DFT results

With HSE06 hybrid DFT, we obtain for orthorhombic Cd1 Pb1 Se2 Sn2 Te2 (space group Pmmm) (remark: doubtful: it includes the strain energy of another functional's geometry) an excess enthalpy over a mechanical mixture of Pmmm PbCdSn2Se4 and Pmmm PbCdSn2Te4 of 40.85 meV/atom.